Simulation summary

Crystal; System; Method; Remark; Total detachment energy of 2 F to free atoms at unchanged charge state 0 [eV]; Passivation energy gain relative to 2 free F atoms (positive = bound), for the Fermi level at EV in a-InGaZnO4 [eV]; Binding energy of 2 F relative to free atoms (positive = bound), with the Fermi level at midgap of amorphous InGaZnO4 [eV]; Total binding energy with respect to 2 isolated F atoms (positive = stable), Fermi level at the a-InGaZnO4 conduction band edge [eV]
O-vacancy defect with 2 added F near the interface of amorphous SiO2 on amorphous InGaZnO4, model 2; within non-crystalline SiO2, 5.7 Å from interface no. 2; r2SCAN meta-GGA; "one site in one model; not checked against measurements"; 12.25; 8.75; 10.26; 11.77